When WMoSe2Te2 (space group P-6m2) (-1% [11-20] uniaxial strain) is calculated with HSE06@PBE, the computed smallest direct gap is 1.368 eV.
We ran LDA on ordered Mg0.5Zn0.5O (space group P3m1) (+1% biaxial strain parallel to (0001)) and found that its static dielectric constant is 7.
We ran PBE+U on Co2Zn2Ta2O9 (space group P-3c1) and found that its net magnetic moment is 0.0 μB per atom.
When NaAu2 (space group Fd-3m) is calculated with r²SCAN (remark: without LO-TO splitting), the highest zone-center phonon frequency is 207 cm⁻¹.